PBEsol on r²SCAN geometries run on single interstitial Mo atom in a-Sc2O3, charge state +3, EF at midgap, averaged over the lowest-energy site of each cell (remark: not checked against measurements; a learned potential made the glass) finished: E_sol vs. bulk Mo = 0.04 eV, formation energy with μ_Mo set to the energy of an isolated Mo atom = -7.08 eV
PBEsol on r²SCAN geometries run on Ti2N in P42/mnm, zinc atom occupying a nitrogen lattice site (ZnN) (remark: not checked against measurements) finished: defect formation energy of dissolved Zn, chemical potentials set by bulk Zn and N2 = 7.60 eV